DFT results

At the r2SCAN on r2SCAN+rVV10 geometries level, a free-standing (-111) film of 6 cation layers cut from monoclinic (P21/c) HfO2 (bare, doped with 1 N for O and 1 F for O per 44 Å² cell, dopants in the outermost cation layer) (remark: not checked against measurements) shows a solution energy (taking up HF and NH3 and giving off H2O) of 0.969 eV per N and a vacuum-level step change ΔΔE_vac (doped minus undoped, dopant side minus opposite side) of -0.45 eV.
According to r2SCAN, gallium mononitride (GaN) (P6_3mc, no. 186) (wurtzite phase, tensile loading along [0001] at a fixed pressure of −2 GPa, remaining stresses relaxed, stress and strain measured from the hydrostatically loaded crystal) has a true stress in tension at 13.2% strain of 32.1 GPa, a true stress in tension at 13.8% strain of 31.8 GPa, a true stress in tension at 14.4% strain of 31.3 GPa and a true stress in tension at 15% strain of 30.6 GPa.
According to r2SCAN, an In atom (bonded to 5 O; 3.61 Å from the defect) at an O vacancy holding one H (charge +1; as H on metal; the missing O was bonded to 2 In, 1 Ga and 1 Zn; nearest metals Ga at 1.9 Å, In at 2.4 Å, In at 2.5 Å, Zn at 2.6 Å and In at 3.4 Å) in amorphous InGaZnO_x (In/Ga/Zn molar ratio 3/1/1) (remark: not checked against measurements; a learned potential made the glass; without the cell's charged background, about 0.2 eV higher per unit of positive charge; with the core hole its sign may differ) has an initial-state In 1s binding energy relative to the average for indium in the defect-free film of 0.17 eV and a defect-induced initial-state shift in the In 1s binding energy of the same atom of -0.02 eV.
At the transition-state theory on r2SCAN+rVV10 level, the reaction Hf(NMe2)4 → C8H23HfN4* + H* (by C-H scission; Hf(NMe2)4 = tetrakis(dimethylamido)hafnium) at a full inhibitor layer of benzotriazole (bound by benzotriazole → C6H5N3*; 2.0 per nm²), less one molecule per cell, on clean W(110) (1.48 nm² supercell, gas pressure 10 Pa) (remark: not checked against measurements; with estimated vibrations) shows an activation energy for reaction out of the adsorbed state from the Arrhenius equation at 250 °C of 0.44 eV, a log₁₀ of the Arrhenius prefactor for the surface reaction starting from the adsorbed state, in s⁻¹, at 250 °C of 13.1, a lg(k/s⁻¹) for the reaction starting from the adsorbed state, 250 °C of 8.9, a log10(k_−1/s⁻¹) for the reverse step at 250 °C of 1.1 and a log10 of the reaction probability at 250 °C of 0.0.
According to r2SCAN-D4//ωB97X-D3(BJ), gaseous SiF4(NMe3) (name: tetrafluoro(trimethylamine)silicon) (remark: not checked against measurements) has a vertical ionization energy of 10.74 eV and an IE_ad (cation made up of loosely associated fragments) of 7.85 eV.
At the transition-state theory on optB88-vdW//r2SCAN+rVV10 level, the reaction O-[C3H9Si]* + Hf(NMe2)4 → O-Hf(NMe2)3* + [C3H9Si]NMe2 (Hf(NMe2)4 = tetrakis(dimethylamido)hafnium) at a full inhibitor layer of (dimethylamino)trimethylsilane (bound by SiMe3(NMe2) + H* → SiC3H9* + C2H7N; 3.4 per nm²) on a-InGaZnO4 (6.9 OH/nm²) (1.16 nm² supercell, gas pressure 10 Pa) (remark: not checked against measurements; from a constrained structure, not a true saddle; one patch of a glass that a learned potential made; the slab has a lower form; with estimated vibrations) shows a lg(k/s⁻¹) for the reaction starting from the adsorbed state, 250 °C of -16.7.
According to r2SCAN+rVV10, the etch reaction NiO(s) + 2 Hhfac(g) → Ni(hfac)2(g) + H2O(g) of crystalline NiO (Fm-3m) (remark: a structure isn't fully relaxed; another spin state is close in energy) has an overall reaction energy, normalised to the number of atoms removed of 0.18 eV.
At the r2SCAN+rVV10//rev-vdW-DF2 level, BO* → B* + O* on Ru(0001) (remark: the same calculation in rev-vdW-DF2 missed its lab check) shows an Ea from the adsorbed reactant of 1.99 eV.
At the r2SCAN+rVV10 level, TiI4 adsorbed on hydroxylated anatase TiO2(001), with 4.7 terminal OH per nm² (coverage 0.78 per nm², intact) (remark: the real surface's reconstruction is left out) shows a closest bonding distance of adsorbate I to surface Ti of 3.08 Å, a closest bonding distance of adsorbate Ti to surface O of 1.96 Å, a min. d(H···I), H-bond with surface O-H as the donor of 2.56 Å and a maximum adsorption-induced I–Ti bond length change of 0.265 Å.
At the ωB97X-D3(BJ) level, gaseous 1-C6H12⁺ (doublet, cation of: 1-hexene) shows an algebraically smallest Hirshfeld charge of an individual CH2 moiety of 0.06 e, a highest sum of Hirshfeld atomic charges within one CH2 group of 0.36 e, a Hirshfeld charge of the CH group of 0.25 e, a Hirshfeld charge of the CH3 group of 0.08 e, a min. Hirshfeld spin on one CH2 group of 0.03 and a highest Hirshfeld spin population on one CH2 group of 0.54.
According to PBEsol + Landauer transport, substitutional Mo on Ru sites at the Σ3 (112)[1-10] STGB in CsCl-structured RuAl (solute coverage 4.59 atoms/nm²) (remark: the same calculation in r2SCAN missed its lab check on pure metals' clean boundaries; the solute changed the boundary's structure; may not be converged) has an excess specific resistance relative to the clean boundary of 0.704 fΩ m², a Sharvin-corrected specific resistance of 1.33 fΩ m², a mean electron reflection probability of 64.5 % and a conductance per area from the Landauer formula of 0.4862 ×10¹⁵ S/m².
According to r2SCAN, an O vacancy in amorphous In-Zn oxide (In:Zn = 1:1) (162-atom sample no. 2, Fermi level at the conduction band minimum, against ½O2) (remark: a learned potential made the glass; not checked against measurements) has an E_f + Em (lowest formation energy, long-range migration barrier), q = +2 of 2.74 eV.
According to ωB97X-D3(BJ), the activated complex through which WOF4 and Al(CH3)3 exchange ligands in the gas phase to form WO(CH3)F3 and Al(CH3)2F (singlet pathway, elementary step 2 of 2) has an Al–F separation for the bond created by the reaction of 1.71 Å and a Mayer bond order of the Al–F bond formed in the reaction of 0.82.
According to harmonic transition-state theory on RPBE//rev-vdW-DF2, the loss of one H atom from surface-bound Ti(CH3CH(CH2)CH3)F3 yielding Ti(CH3C(CH2)CH3)F3 and H adsorbates on aluminum-terminated Al3Ti(110) (remark: the barrier may be too low, as DFT didn't follow the whole path) has a log10 of the forward rate coefficient in s⁻¹ at 200 °C of 5.8, a log10 of the forward rate coefficient in s⁻¹ at 300 °C of 7.0, a log10 of the forward rate coefficient in s⁻¹ at 400 °C of 7.9 and a log10 of the reverse reaction rate per site in s⁻¹ at unit coverages and 300 °C of 13.1.
At the r2SCAN ΔSCF on r2SCAN+rVV10 geometries level, a C atom (in C2H6N; bonded to 3 H and N; C-N 1.46 Å) of reacted Ta(NMe2)5 (split into C8H24N4Ta (on Mo and O) and C2H6N (on Mo)) on 0.5 ML O(3-fold hollow)/Mo(110)-(2×1) (areal coverage of 0.89 per square nanometer) (remark: its lab check passed, but had no case like this; other products may be lower) shows a C 1s core-electron binding energy (CEBE) from EF on a scale anchored to one measured line of 285.28 eV.
At the r2SCAN+rVV10 level, a freestanding Hf0.5Zr0.5O2 membrane with (100) faces and 6 cation layers, derived from the polar oIII polymorph (Pca2_1) (P along c, Hf and Zr ordered on alternate planes, F substituted for 1 O per 26 Å² on each face, 2 F per O removed) (remark: not checked against measurements) shows a relative change in interlayer spacing from the bulk value for cation layers 1 and 2 (layer 1 at the positive face of the polarisation) of 0.4 %, a relative change in interlayer spacing from the bulk value for cation layers 2 and 3 (layer 1 at the positive face of the polarisation) of 0.3 %, a relative change in interlayer spacing from the bulk value for cation layers 3 and 4 (layer 1 at the positive face of the polarisation) of 0.2 %, a relative change in interlayer spacing from the bulk value for cation layers 4 and 5 (layer 1 at the positive face of the polarisation) of 0.3 % and a relative change in interlayer spacing from the bulk value for cation layers 5 and 6 (layer 1 at the positive face of the polarisation) of 0.4 %.
At the r2SCAN-D4//ωB97X-D3(BJ) level, the gas-phase ion-pair formation e⁻ + phenol → OPh⁺ + H⁻ + e⁻ (remark: not checked against measurements) shows a reaction threshold energy from thermochemistry at 0 K of 11.58 eV.
According to PBEsol ΔSCF on HSE06 geometries, a Si atom (bonded to 2 N at 1.74 to 1.79 Å and 2 Si at 2.39 to 2.40 Å; 0.7 Å into the Si from the interface) in a stack of Si2N2O/Si(001) (remark: atoms' shifts narrowly missed their lab check; one small model of the interface; the frozen core made Si's shifts 12% too large in test molecules) has a Si 2p binding energy shift relative to the average inside the Si layer of 1.45 eV, a Si 2p binding-energy shift in the initial-state approximation, referenced to the mean line inside the silicon of 0.98 eV and a Si 2p binding-energy shift due to final-state effects (reference: average line inside the silicon) of 0.47 eV.
According to r2SCAN+rVV10, W_3 cluster on the clean α-Al2O3(0001) surface (lowest-energy isomer identified, without surface reaction) (remark: this method missed its lab check; the flat form isn't level) has an energy gain per atom on clustering of isolated adatoms (positive if clustering is favourable) of 2.31 eV, a dissociation energy for loss of one atom as an isolated adatom of 4.01 eV, a per-atom energy with the bulk metal as zero of 3.80 eV and a per-atom atomization energy of the supported cluster, to free atoms and the bare surface of 4.55 eV.
According to LDA, oxygen-deficient Y-doped rutile TiO2 (2 Ti-site Y and 1 O vacancy in 12 f.u.) (lowest-energy config. found, stress = 0, SG P1, ideal rutile axes, a ≤ b) (remark: not checked against measurements; the rutile cell can't hold a distortion that may lower it; functionals disagree on whether it's polar; the soft mode is very sensitive to the pseudopotentials; the cell is polar, so this may be a frozen ferroelectric's response; undoped rutile TiO2 comes out much too soft; includes local shifts around the defects) has a P_ionic from formal oxidation states of 9.7 μC cm⁻².
At the ωB97M-V//ωB97X-D3(BJ) level, the post-reaction complex of the ligand exchange RhCl(PF3)2 + AlI3 → RhI(PF3)2 + AlClI2 in the gas phase (in the singlet electronic state) (remark: not checked against measurements) shows a relative enthalpy ΔH at 298 K (isolated reactants taken as zero) of -220.6 kJ/mol.
According to RPBE on rescaled r2SCAN geometries, the Al-N pair (Al on Ir's site and interstitial N) in Ir (Fm-3m) (108-site supercell) (remark: not checked against measurements; the interaction reaches far, so further shells and periodic images may matter) has an E_bind for the most energetically favourable geometry found (positive if bound) of 0.468 eV.
At the HSE06 level, W-for-B substitution in a suspended h-BN monolayer (remark: such sites, shapes and spins missed their lab check) shows a total spin moment, charge state 0 of 3 μB, a shortest W–N interatomic distance at charge 0 of 1.93 Å, a Bader charge of the W atom in charge state 0 of 1.52 e, a total spin moment, charge state -1 of 4 μB, a shortest W–N interatomic distance at charge -1 of 2.03 Å and a Bader charge of the W atom in charge state -1 of 0.98 e.
At the HSE06 + Boltzmann transport with a constant mean free path level, Li7Pb2 (P-3m1) (r2SCAN structure) (remark: the same calculation in r2SCAN missed its lab check; so anisotropic that a polycrystal's value can lie far from the mean) shows a weak-field ordinary Hall coefficient at 295 K with the magnetic field along the a axis of 9.81 ×10⁻¹⁰ m³/C, an initial slope dρ_H/dB of the ordinary Hall resistivity at 295 K for B ∥ c (negative if electron-like) of 8.45 ×10⁻¹⁰ m³/C and an ordinary Hall coefficient R0 in the weak-field limit at 295 K, averaged over directions (negative for electron-like carriers) of 9.35 ×10⁻¹⁰ m³/C.
According to RPBE-D3//r2SCAN+rVV10, NF3 adsorbed on Si(100)-(2×1), with one H on each dimer atom (coverage 0.85 per nm², intact) (remark: not checked against measurements; at best metastable, as a reacted form is lower in r2SCAN+rVV10) has an adsorption energy (negative if bound) of -0.06 eV.
According to scalar-relativistic CCSD(T), an isolated pair of neutral Co and Ru atoms (lowest electronic state found, spin-unrestricted) (remark: unlike r2SCAN's) has a Nα − Nβ at R = 0.6 Å of 1 and a Nα − Nβ at R = 1.5 Å of 1.
At the ωB97M-V//ωB97X-D3(BJ) level, gaseous CaMe (name: methylcalcium) shows a Ca 4s contribution to the hole orbital after ionisation without geometry relaxation of 81 %, a C 2p contribution to the hole orbital after ionisation without geometry relaxation of 6 %, a vacated-MO fraction outside the free atoms' occupied AO shells (vertical ionization) of 10 % and a √⟨r²⟩ of the orbital emptied upon vertical ionization of 2.4 Å.
According to r2SCAN, a Ga atom (bonded to 4 O; 3.07 Å from the defect) at interstitial H (charge -1; as a hydroxyl; nearest metals Ga at 2.6 Å, Ga at 2.6 Å, In at 2.8 Å, Ga at 3.1 Å and Ga at 3.1 Å) in amorphous oxide of In and Ga in the atomic ratio 1:5 (remark: such values missed their lab check; a learned potential made the glass; metals trap two of the electrons, and in HSE06 such forms are almost never as stable as charge +1) has a ⁷¹Ga quadrupole coupling constant (C_Q) of -5.8 MHz and a quadrupole asymmetry parameter η of 0.40.
According to rev-vdW-DF2, the Zr_Mo-V_Te defect pair in a free-standing 2H-MoTe2 monolayer (remark: such values missed their lab check) has a donor level (+/0) above Ev of -0.11 eV, a donor level (+/0) below Ec of 1.22 eV, an ε(+1/0) vs. vacuum of -5.19 eV, an acceptor level (0/-) above Ev of 0.36 eV, an acceptor level (0/-) below Ec of 0.75 eV and an ε(0/-1) vs. vacuum of -4.72 eV.
According to r2SCAN-D4//ωB97X-D3(BJ), the gas-phase dissociative electron attachment e⁻ + ScF → Sc + F⁻ (remark: not checked against measurements) has a reaction threshold energy from thermochemistry at 0 K of 3.25 eV.
According to a collision-limit estimate on PBE0-D3(BJ), the gas-phase reaction [BeCl2]2 → 2 BeCl2 (remark: not checked against measurements) has a log10 of the upper-bound first-order rate constant (s⁻¹) in the high-pressure limit at 200 °C of 4.4, a log10 of the upper-bound first-order rate constant (s⁻¹) in the high-pressure limit at 300 °C of 6.6 and a log10 of the upper-bound first-order rate constant (s⁻¹) in the high-pressure limit at 400 °C of 8.1.
At the harmonic transition-state theory on RPBE//rev-vdW-DF2 level, dissociation of adsorbed SiBr2I into SiBrI* and Br* on Si-terminated TaSi2(10-12) shows a log10 of the forward rate coefficient in s⁻¹ at 200 °C of 9.7, a log10 of the forward rate coefficient in s⁻¹ at 300 °C of 10.2, a log10 of the forward rate coefficient in s⁻¹ at 400 °C of 10.6 and a log10 of the reverse reaction rate per site in s⁻¹ at unit coverages and 300 °C of 8.6.